monoclinic yttrium cobaltite (#11) by r2SCAN+U → net magnetic moment μ 0.00 μB/atom